DFT results

LiTaNCl in P-6m2 / PET-MAD-S 1.6 (machine-learned potential) / elastic constant C44: 10.68 GPa / frequency of the highest optical mode at Γ in the computed cell: 627.4 cm⁻¹
Na2TaNbO6 in No. 146 / SevenNet-0 (machine-learned potential) / elastic constant C44: 40.49 GPa / frequency of the highest optical mode at Γ in the computed cell: 899.4 cm⁻¹ / Poisson's ratio (Voigt–Reuss–Hill average): 0.299 / longitudinal acoustic velocity (polycrystalline average): 5.679 km/s / polycrystalline shear wave velocity: 3.038 km/s / Debye temperature from elastic constants: 436.6 K